DFT results

We ran HSE on the (11-2) surface of NaGaCr2O8 in C2/m (ending in O over O, from the bulk band edges) and found that its ionization potential is 8.9 eV. When the (001) face of NiScON in No. 123 (ScN termination above NiO, from the bulk band edges) is calculated with HSE, the ionization potential is 4.2 eV. When the (001) surface of Ba2Yb(BO3)2Cl in P21/m (ending in Ba over Cl, from the bulk band edges) is calculated with r²SCAN, the ionization potential is 4.5 eV. We ran r2SCAN with HSE06 band edges on the Va_Pt defect in Ba4PtTi2O10 in No. 64 (remark: further charges may be stable) and found that its (2+/0) level relative to the valence band maximum is 0.58 eV, its (2+/0) level's depth below the conduction band minimum is 3.12 eV, its (0/3-) level relative to the valence band maximum is 0.91 eV, its (0/3-) level's depth below the conduction band minimum is 2.80 eV, its (3-/4-) level relative to the valence band maximum is 1.02 eV and its (3-/4-) level's depth below the conduction band minimum is 2.69 eV. When interstitial Al in GaAl3N4 in Pm (in the growth that favours it most) is calculated with r2SCAN with HSE06 band edges, the defect formation energy at mid-gap is 7.21 eV. We ran r2SCAN with HSE06 band edges on Te vacancy in BiTeO4 in C2 (site 4c at 0.23 0.63 0.64, in the growth that favours it most) (remark: further charges may be stable) and found that its formation energy (charge +1, Fermi level at VBM) is 4.43 eV, its formation energy (charge 0, Fermi level at VBM) is 5.73 eV, its formation energy (charge -1, Fermi level at VBM) is 6.98 eV and its formation energy (charge -2, Fermi level at VBM) is 8.96 eV. When a random alloy of GaxAs1−xP (x = 0.733) in No. 216 is calculated with r²SCAN (remark: The cell didn't keep the structure that is given, since its atoms moved up to 0.9 Å from their sites and it was strained by 7%, so its values are those of a distorted form), the formation energy from the elements is -0.2 eV per atom. We ran HSE on the (010) face of CuCr2O6 in No. 2 (a half layer of Cu termination above O, from the bulk band edges) and found that its electron affinity (EA) is 5.1 eV. When the Va_O defect in spinel zinc indate in No. 227 (in the growth regime where the defect forms most readily) is calculated with r2SCAN with HSE06 band edges (remark: further charges may be stable), the formation energy (charge +2, Fermi level at VBM) is -3.55 eV, the formation energy (charge +1, Fermi level at VBM) is -1.32 eV and the formation energy (charge 0, Fermi level at VBM) is 1.23 eV. When the (110) surface of Nb4FeP in P4/mcc (ending in 1.5 Nb (out of 2 Nb) over Nb and, on the other side, ending in 0.5 Nb (out of 2 Nb) over Nb) is calculated with r²SCAN, the surface energy γ̄ (mean of top and bottom surfaces) is 2.72 J m-2 and the directionally averaged mean tensile surface stress f is 0.2 N/m. We ran HSE on the (211) face of LaCu2O4 in No. 88 (O termination above LaO, from the bulk band edges) and found that its ionization potential is 6.2 eV. When the O_N defect in magnesium tin nitride in No. 33 (crystallographic site 4a located at 0.08, 0.62, 0.38) is calculated with HSE, the (+/0) level relative to the valence band maximum is 2.24 eV and the (+/0) level's depth below the conduction band minimum is 0.03 eV.